First-principles data

AlMgPt<sub>2</sub> (110) surface in P4/mmm, no. 123, 6.1 Å film
functional: PBEsol
DOS near E<sub>F</sub> (about ±0.2 eV): 0.457 states/eV per atom

GdKS<sub>2</sub> in R-3m, no. 166, substitutional N impurity at the S site, 7.14% N
functional: r²SCAN
net spin magnetic moment per cell: 48 Bohr magnetons
largest atomic spin magnetic moment: 7.002 Bohr magnetons

Cd<sub>2</sub>HgTe<sub>3</sub> in Cc, no. 9
functional: r²SCAN
theoretical largest E<sub>g</sub> near the Fermi energy: 0.580 eV
theoretical energy gap between occupied and unoccupied states: 0.580 eV

ordered ZnSnP<sub>0.5</sub>Sb<sub>1.5</sub> in C2, no. 5, substitutional In impurity at the Zn site, 1 in 8
functional: SOGGA
remark: doubtful: it includes the strain energy of another functional's geometry
substitution energy: 0.38 eV